a-Al2O3 (7.2 OH/nm²), MoCl5 adsorbed on a full inhibitor layer of HCOOH (bound by HCOOH + OH* → CHO2* + H2O; 4.5 per nm²), less one molecule per cell,, 1.11 nm² surface unit cell by r²SCAN+rVV10 (remark: one patch of a glass that a learned potential made; the slab has a lower form) -> shortest distance from the molecule's Cl to the surface's Al 2.57 Å, shortest distance from the molecule's Mo to an inhibitor's O 2.08 Å, height of the precursor's Mo above the undisturbed layer's top heavy atom 0.8 Å, net Bader charge of the adsorbed molecule -0.17 e